- Pb7Sn2 (P-31m, No. 162): optB86b-vdW formation energy from the elements 0.0 eV atom⁻¹
- ZrTi2Pt2NiGe3 (Cm, No. 8): r²SCAN formation energy from the elements -0.9 eV atom⁻¹
- Ca4GeTe3Se2 (P1, No. 1): PET-OMAD-S (machine-learned potential) formation energy from the elements -1.4 eV atom⁻¹
- VPt2Pd6 (Fmmm, No. 69): PBEsol formation energy from the elements -0.2 eV atom⁻¹